Relaxed structures from a DFT study of S on Zn's site in ZnS (F-43m)

They can include metastable forms and reference structures, such as a clean host or a free molecule. Learned potentials proposed many of the starting structures, and made any amorphous part.

A periodic cell (S109Zn107), relaxed in HSE06:
216
Lattice="0 16.1704 0 -16.1704 0 0 0 0 16.1704" pbc="T T T"
Zn -10.781 0 0.006
Zn -5.416 5.417 -0.001
Zn -13.464 8.071 0.002
Zn -10.767 10.774 0.003
Zn -13.5 2.701 0.077
Zn -13.389 13.406 0.119
S -9.43 1.35 1.348
S -4.016 1.35 1.318
S -6.73 4.037 1.346
S -14.813 6.736 1.35
S -9.416 6.737 1.35
S -12.107 9.417 1.346
S -1.346 9.415 1.348
S -9.429 12.132 1.348
S -4.073 12.084 1.348
S -1.315 14.626 1.3
S -6.731 14.826 1.339
S -14.793 1.379 1.372
S -12.096 4.073 1.354
S -1.336 4.06 1.363
S -4.047 6.74 1.351
S -6.747 9.426 1.35
S -14.799 12.06 1.363
S -12.115 14.839 1.384
Zn -8.081 0.003 2.689
Zn -13.479 0.099 2.684
Zn -2.642 0.053 2.658
Zn -16.086 2.703 2.664
Zn -10.776 2.707 2.699
Zn -5.372 2.687 2.685
Zn -13.459 5.392 2.704
Zn -8.073 5.384 2.697
Zn -2.686 5.395 2.695
Zn -16.161 8.071 2.699
Zn -10.76 8.075 2.702
Zn -5.388 8.087 2.696
Zn -13.438 10.733 2.725
Zn -8.081 10.785 2.696
Zn -2.688 10.765 2.689
Zn -10.765 13.479 2.71
Zn -5.388 13.478 2.682
Zn -16.044 13.41 2.768
S -6.721 1.341 4.033
S -1.308 1.355 4.019
S -9.415 4.043 4.048
S -4.033 4.037 4.037
S -6.73 6.737 4.043
S -9.421 9.436 4.045
S -4.04 9.435 4.042
S -12.114 12.122 4.048
S -6.728 12.136 4.038
S -1.337 12.124 4.033
S -14.779 14.84 4.047
S -9.417 14.826 4.048
S -3.986 14.828 3.982
S -12.091 1.362 4.072
S -14.808 4.073 4.067
S -12.11 6.742 4.052
S -1.346 6.742 4.051
S -14.817 9.417 4.056
Zn -16.157 0 5.382
Zn -10.764 0.003 5.399
Zn -13.463 2.707 5.387
Zn -8.072 2.687 5.387
Zn -2.677 2.684 5.37
Zn -16.165 5.397 5.399
Zn -10.768 5.385 5.395
Zn -5.383 5.383 5.383
Zn -13.461 8.075 5.403
Zn -8.077 8.083 5.39
Zn -2.695 8.087 5.39
Zn -16.16 10.776 5.394
Zn -10.766 10.778 5.397
Zn -5.386 10.784 5.385
Zn -13.453 13.479 5.398
Zn -8.074 13.477 5.391
Zn -2.679 13.484 5.381
Zn -5.358 16.162 5.36
S -14.815 1.35 6.733
S -9.42 1.348 6.743
S -4.029 1.34 6.722
S -12.115 4.043 6.748
S -6.731 4.04 6.732
S -1.344 4.034 6.731
S -14.813 6.737 6.747
S -9.424 6.739 6.739
S -4.042 6.737 6.73
S -12.117 9.436 6.742
S -6.732 9.438 6.733
S -1.348 9.441 6.731
S -14.815 12.132 6.734
S -9.423 12.134 6.739
S -4.035 12.139 6.72
S -12.115 14.826 6.745
S -6.718 14.829 6.721
S -1.338 14.826 6.731
Zn -13.474 0.003 8.082
Zn -2.688 0.002 8.083
Zn -16.165 2.692 8.083
Zn -10.777 2.687 8.091
Zn -5.386 2.686 8.071
Zn -13.466 5.384 8.091
Zn -8.082 5.383 8.082
Zn -2.696 5.382 8.07
Zn -16.167 8.09 8.068
Zn -10.773 8.082 8.086
Zn -5.39 8.083 8.077
Zn -13.467 10.785 8.082
Zn -8.08 10.781 8.082
Zn -2.698 10.788 8.075
Zn -16.166 13.476 8.082
Zn -10.772 13.477 8.089
Zn -5.385 13.477 8.075
Zn -8.084 16.162 8.078
S -12.131 1.341 9.442
S -6.748 1.348 9.414
S -1.345 1.348 9.434
S -14.817 4.036 9.434
S -9.431 4.04 9.432
S -4.047 4.041 9.415
S -12.12 6.736 9.433
S -6.739 6.739 9.424
S -1.351 6.747 9.402
S -14.812 9.425 9.415
S -9.43 9.438 9.43
S -4.046 9.439 9.418
S -12.125 12.135 9.433
S -6.737 12.136 9.425
S -1.348 12.129 9.425
S -14.824 14.826 9.432
S -9.441 14.829 9.444
S -4.041 14.822 9.423
Zn -16.164 5.416 10.748
Zn -0.009 10.751 10.746
Zn -13.48 2.686 10.793
Zn -8.093 2.685 10.778
Zn -2.698 2.704 10.775
Zn -10.78 5.382 10.78
Zn -5.396 5.382 10.767
Zn -13.467 8.086 10.775
Zn -8.087 8.083 10.773
Zn -2.705 8.075 10.756
Zn -10.778 10.783 10.776
Zn -5.395 10.782 10.768
Zn -13.48 13.477 10.774
Zn -8.088 13.477 10.777
Zn -2.699 13.477 10.773
Zn -10.803 16.161 10.804
Zn -5.409 16.168 10.754
Zn -0.006 16.167 10.784
S -9.441 1.34 12.134
S -4.083 1.357 12.079
S -12.127 4.036 12.13
S -6.748 4.041 12.116
S -1.354 4.093 12.078
S -14.812 6.739 12.116
S -9.433 6.737 12.12
S -4.055 6.742 12.107
S -12.12 9.434 12.122
S -6.744 9.439 12.116
S -1.348 9.41 12.105
S -14.814 12.082 12.088
S -9.442 12.138 12.127
S -4.044 12.122 12.118
S -6.74 14.822 12.121
S -1.357 14.821 12.13
S -14.845 1.348 12.15
S -12.179 14.826 12.174
Zn -2.717 0.046 13.447
Zn -2.721 10.73 13.442
Zn -0.064 13.361 13.387
Zn -13.503 0.048 13.521
Zn -8.081 0.001 13.475
Zn -10.794 2.683 13.487
Zn -5.388 2.704 13.464
Zn -0.004 2.775 13.457
Zn -13.469 5.394 13.477
Zn -8.093 5.382 13.467
Zn -2.703 5.399 13.46
Zn -10.774 8.086 13.468
Zn -5.407 8.075 13.458
Zn 0.001 8.071 13.464
Zn -13.474 10.764 13.474
Zn -8.088 10.787 13.465
Zn -10.781 13.483 13.483
Zn -5.391 13.477 13.463
S -1.5 1.552 14.67
S -6.729 1.348 14.818
S -9.432 4.034 14.819
S -14.802 4.058 14.827
S -4.086 4.095 14.808
S -12.112 6.741 14.817
S -6.762 6.748 14.812
S -1.348 6.736 14.815
S -14.814 9.415 14.816
S -9.431 9.44 14.814
S -4.058 9.41 14.814
S -12.126 12.121 14.825
S -6.738 12.129 14.814
S -1.363 12.056 14.799
S -14.852 14.615 14.843
S -9.431 14.826 14.825
S -4.034 14.821 14.806
S -12.145 1.353 14.855
S -0.393 15.595 15.76
Zn -2.774 13.363 16.098
Zn -8.081 2.692 16.168
Zn -2.711 2.78 16.162
Zn -16.166 5.387 16.167
Zn -10.764 5.397 16.168
Zn -8.095 8.09 16.166
Zn -2.699 8.071 16.164
Zn 0.001 10.74 16.163
Zn -5.416 10.752 16.154
Zn -8.082 13.476 16.167
Zn -5.38 16.167 16.157
